[r2SCAN+rVV10] In2GaAlP4 in Pc: density ρ = 4.12 g cm⁻³, energy above the convex hull of competing phases = 10 meV/atom, crystal binding energy relative to isolated atoms = 3.76 eV/atom
[r2SCAN+rVV10] Ga2HfTeSe3 in P3m1: density ρ = 6.06 g cm⁻³, energy above the convex hull of competing phases = 32 meV/atom, crystal binding energy relative to isolated atoms = 4.28 eV/atom
[DFT (r2SCAN)] Re3Co in R-3m: density ρ = 18.93 g cm⁻³, crystal binding energy relative to isolated atoms = 6.82 eV/atom, density of states at the Fermi energy = 0.76 per eV per atom
[DFT (r2SCAN)] NiRu15Si16 in Fm-3m: density ρ = 8.53 g cm⁻³, energy above the convex hull of competing phases = 51 meV/atom, crystal binding energy relative to isolated atoms = 6.03 eV/atom, density of states at the Fermi energy = 0.19 per eV per atom
[DFT (PBEsol)] MgF2 in P2/m: density ρ = 2.86 g cm⁻³, energy above the convex hull of competing phases = 87 meV/atom; vs expt.: MgF2 (P42/mnm): density 3.18 g/cm³ (Irtran-1)
[DFT (r2SCAN)] Fe2AlB2 in Pbam: density ρ = 5.98 g cm⁻³, energy above the convex hull of competing phases = -58 meV/atom, crystal binding energy relative to isolated atoms = 5.38 eV/atom, density of states at the Fermi energy = 0.11 per eV per atom
[DFT (r2SCAN)] KLaNb4O12 in Pmn21: density ρ = 5.14 g cm⁻³, energy above the convex hull of competing phases = -1 meV/atom, crystal binding energy relative to isolated atoms = 6.64 eV/atom
[DFT (r2SCAN)] Cu3HfSe4 in P-43m: density ρ = 6.18 g cm⁻³, energy above the convex hull of competing phases = 74 meV/atom, crystal binding energy relative to isolated atoms = 4.15 eV/atom, density of states at the Fermi energy = 0.96 per eV per atom
[DFT (r2SCAN)] KZr4Ni2P3Te2 in R-3m: density ρ = 6.02 g cm⁻³, energy above the convex hull of competing phases = 20 meV/atom, crystal binding energy relative to isolated atoms = 5.25 eV/atom, density of states at the Fermi energy = 0.38 per eV per atom
[DFT (LDA)] CuAu2Al2 in P-3m1: density ρ = 10.81 g cm⁻³, energy above the convex hull of competing phases = 108 meV/atom, density of states at the Fermi energy = 0.25 per eV per atom
[DFT (r2SCAN)] AlTiO3 in P-1: density ρ = 4.28 g cm⁻³, energy above the convex hull of competing phases = 46 meV/atom, crystal binding energy relative to isolated atoms = 6.55 eV/atom
[DFT (r2SCAN)] Nb6IrSn in Pm-3: density ρ = 10.13 g cm⁻³, energy above the convex hull of competing phases = 46 meV/atom, crystal binding energy relative to isolated atoms = 6.43 eV/atom, density of states at the Fermi energy = 1.01 per eV per atom